{"compound": "Pt2IrMo", "space_group": "I4/mmm, #139", "method": "DFT (r2SCAN)", "heat of formation [eV atom⁻¹]": -0.18}
{"compound": "CdP2O6N2H6", "space_group": "P3", "system": "(11-21) surface", "method": "r²SCAN+D4", "remark": "may be polar", "surface energy [J/m2]": 0.94}
{"compound": "cubic EuF2", "lab value": "density = 6.495 g/cm³ (293 K)", "method": "hybrid DFT (HSE06)", "calculated minimum direct energy gap [eV]": 2.64, "calculated density [g/cm³]": 6.28, "energy above the lowest-energy combination of other phases [meV atom⁻¹]": -244}
{"compound": "InZnMg2LiO5", "space_group": "Cm, #8", "method": "r²SCAN+U, scaled to measurement", "E_em(Mn²⁺) from r²SCAN+U [eV]": 1.73}
{"compound": "LaSiO3F", "space_group": "P-62c, #190", "method": "DFT (r2SCAN)", "bulk modulus B_0 [GPa]": 113}
{"compound": "SnNi2Sb", "space_group": "Pmma, #51", "system": "(011) surface", "method": "RPBE", "ΔE_H (RPBE) [eV]": -0.32}
{"compound": "InCd2AgS4", "space_group": "Cmmm, #65", "method": "hybrid DFT (HSE06)", "calculated minimum direct energy gap [eV]": 0.78, "calculated band gap with SOC [eV]": 0.77}
{"compound": "Mg5Tl2In12Si5Sb4P20", "space_group": "C2", "method": "DFT (r2SCAN)", "heat of formation [eV atom⁻¹]": -0.38}
{"compound": "Ba3NTe", "space_group": "Cmcm", "method": "DFT (r2SCAN)", "heat of formation [eV atom⁻¹]": -1.11}
{"compound": "V2NbS4", "space_group": "P21/m, #11", "method": "hybrid DFT (HSE06)", "calculated bandgap energy [eV]": 0.00}
{"compound": "Cu4MgSc", "space_group": "F-43m, #216", "system": "(111) surface", "method": "DFT (r2SCAN)", "surface energy [J/m2]": 1.62}
{"compound": "AlIn3S6", "space_group": "R3, #146", "method": "DFT (r2SCAN)", "shallow-acceptor binding energy (hydrogenic effective-mass model) [meV]": 43.89, "effective acceptor Bohr radius a_A [Å]": 8.9, "hydrogenic donor binding energy [meV]": 6.02, "donor Bohr radius [Å]": 66.3, "static dielectric constant for point-charge screening": 18.1}
{"compound": "Ir2Co", "space_group": "P63/mmc, #194", "method": "DFT (r2SCAN)", "shear modulus G [GPa]": 164, "E-modulus [GPa]": 418}
{"compound": "MgGeN2", "space_group": "I-42d, #122", "method": "DFT (r2SCAN)", "mean atomic volume [Å³/atom]": 11.8}
{"compound": "Zn8Cd7GdSbTe7Se8", "space_group": "R3m, #160", "system": "(01-18) surface", "method": "r²SCAN+rVV10", "remark": "may be polar", "surface energy [J/m2]": 0.49}
{"compound": "NbHf3N4", "space_group": "I4/mmm, #139", "method": "DFT (PBEsol)", "mean atomic volume [Å³/atom]": 11.2}
{"compound": "SeO2", "space_group": "P212121, #19", "method": "r²SCAN+D4", "shear modulus G [GPa]": 17, "E-modulus [GPa]": 40}
{"compound": "CaLa2Cu2Be4", "space_group": "Cmmm", "method": "DFT (r2SCAN)", "heat of formation [eV atom⁻¹]": 0.12}
{"compound": "Zr4In2N", "space_group": "I41/amd", "method": "DFT (r2SCAN)", "net spin moment [μB per atom]": 0.00}
{"compound": "Ti6Sc13RbS32", "space_group": "P2/m, #10", "method": "r²SCAN+rVV10", "heat of formation [eV atom⁻¹]": -1.92}
{"compound": "BeAg2SiO4", "space_group": "Pc, #7", "method": "DFT (r2SCAN)", "heat of formation [eV atom⁻¹]": -1.93}
{"compound": "Pd9S", "space_group": "I4/mmm", "system": "(001) surface", "method": "r²SCAN+rVV10", "surface energy [J/m2]": 0.28}
{"compound": "Bi2Po3", "space_group": "C2/m, #12", "method": "r²SCAN+D4", "bulk modulus B_0 [GPa]": 25}
{"compound": "A15 Mo3Os", "space_group": "Pm-3n", "system": "(100) surface", "method": "RPBE", "remark": "on the Mo2Os side of (100), next to Mo and Os", "activation barrier E_a for dissociating gaseous N2 on the surface, calculated with the RPBE functional [eV]": 0.03}